compound, symmetry, system, theory, result
monoclinic Hf2TiS4Se2, C2/m, -, rev-vdW-DF2, volume 22 Å³/atom
orthorhombic Co6Ni3Cu, Amm2, "(010) face, film thickness 12.3 Å", HSE06 hybrid DFT, work function 4.3 eV